Simulation summary

[PBEsol+SOC] Sc2N, (001) film, about 7 Å thick, with Ti for the outermost Sc: total magnetic moment per atom = 0.1 μ_B/atom
[MACE-MPA-0 (machine-learned potential)] BaIrSO [P21/m] (remark: doubtful: it relaxed to a cell whose proportions differ from the given one's by over 8%): highest zone-center phonon frequency of the computed cell = 515.5 cm^-1, enthalpy of mixing ΔH_mix from the Cmcm end members BaIrO2 and BaIrS2 = 27.66 meV per atom